Calculated properties

We ran DFT (PBEsol) on Ge5Si2 (space group R3m) (at 4.5 GPa) (remark: doubtful: the gap is so narrow that the bands may be inverted) and found that its electron band mass is 0.25 m0.
When Cs2H2SSe (space group P-1) (at 1.5 GPa) is calculated with MGGAC, the electron band mass is 0.51 m0.
We ran r2SCAN meta-GGA on monoclinic ScBi₂S₄Cl (space group C2/m) and found that its electron band mass is 0.29 m0.
We ran r2SCAN meta-GGA on orthorhombic ZnMgS₂ (space group Pmc2₁) and found that its electron band mass is 0.24 m0.
When rhombohedral Zn₂Hg₂CdS₅ (space group R3m) is calculated with HSE06 hybrid DFT, the electron band mass is 0.14 m0.
We ran DFT-LDA on 15R-SiC (uniaxial [11̄00] strain of +0.8%) and found that its electron band mass is 0.35 m0. In the lab, unstrained SiC (15R, R3m) shows an electron mass of 1 m_e.
We ran r²SCAN+D4 on K2HgSe2 (space group C2/m) and found that its electron band mass is 0.38 m0.
We ran DFT (PBEsol) on orthorhombic CsPo (space group Pbam) (+2% isotropic strain within the (001) plane) and found that its electron band mass is 0.62 m0.
We ran TASK on SbF3 (space group P63/mmc) (remark: doubtful) and found that its electron band mass is 6.59 m0.
When Sn2GeSi5 (space group Ima2) is calculated with r2SCAN meta-GGA (remark: doubtful: the gap is so narrow that the bands may be inverted), the electron band mass is 0.19 m0.
We ran r²SCAN-L on monoclinic TiAg₂BaSSe₃ (space group Cm) and found that its electron band mass is 0.76 m0.
We ran MS0 on open-framework Si (Si24) (uniaxial strain ∥ [001]: +1.6%, transverse dimensions constant) and found that its electron band mass is 0.32 m0. In the lab, unstrained Si (phase not stated) shows an electron mass of 0.19 m_e (lowest value of the anisotropic mass).
We ran HSE06 hybrid DFT on ilmenite-type ZnTiO3 (space group R-3) and found that its electron band mass is 2.75 m0.
We ran r2SCAN meta-GGA on cubic CuBSi₄N₄ (space group P4̄3m) (remark: doubtful: the gap is so narrow that the bands may be inverted) and found that its electron band mass is 0.35 m0.
We ran HSE06+D3(BJ) on monoclinic C₂H₁₂F₆N₂Si (space group C2/c) (at 3 GPa) (remark: doubtful: this method may have relaxed the cell to another structure than the given one) and found that its electron band mass is 0.98 m0.
When a 2D sheet of MgSnSSe (strained +2.25% along both in-plane axes) is calculated with WC, the electron band mass is 0.22 m0.
We ran r²SCAN+D3(BJ)-ATM on triclinic C₅H₁₀N₁₀O₂ (space group P1̄) (at 0.5 GPa) (remark: doubtful) and found that its electron band mass is 5.83 m0.
We ran optB88-vdW on monoclinic C₁₀H₂I₂O₂S₂ (space group P2₁/c) (at 3 GPa) and found that its electron band mass is 2.39 m0.
When monoclinic Ga₂Cu₂S₃Te (space group C2) is calculated with HSE06 hybrid DFT, the electron band mass is 0.17 m0.
We ran r2SCAN meta-GGA on monoclinic MgLi₂SiS₂Te₂ (space group C2) and found that its electron band mass is 0.55 m0.
We ran HSE06 hybrid DFT on monoclinic GaBi₂SbTe₆ (space group Cm) and found that its electron band mass is 0.22 m0.
When C2I4O2Pt2 (space group C2/c) is calculated with r²SCAN+D3(BJ) (remark: doubtful), the electron band mass is 2.34 m0.
We ran r²SCAN+D3(BJ) on C8H4N2 (space group P21/c) (at 4.5 GPa) and found that its electron band mass is 1.10 m0.
When monoclinic Cd₂Ge₃O₈ (space group C2/m) is calculated with DFT-LDA, the electron band mass is 0.23 m0.